Calculated properties

VGaF6 (R-3), ε_biax = +1.5% in the (0001) plane | MS2 | net magnetic moment μ 0.25 Bohr magnetons per atom
FeIr3 (I4/mmm) | PBEsol+SOC | net magnetic moment μ 0.70 Bohr magnetons per atom
FeAl (Imma) | AM05 | net magnetic moment μ 0.84 Bohr magnetons per atom
MoCo3 (Pm-3m) | WC | net magnetic moment μ 0.09 Bohr magnetons per atom
Nd2Ir3Pt (R-3m) | DFT-HSE06 | net magnetic moment μ 1.03 Bohr magnetons per atom
NaFeO6Br (P312) | TASK | net magnetic moment μ 0.22 Bohr magnetons per atom
YCuMnGe2 (I-4m2) | DFT (LDA) | net magnetic moment μ 0.56 Bohr magnetons per atom
Rb2VI3F (Immm), at the lattice parameters of K2VI3F | HSEsol | net magnetic moment μ 0.43 Bohr magnetons per atom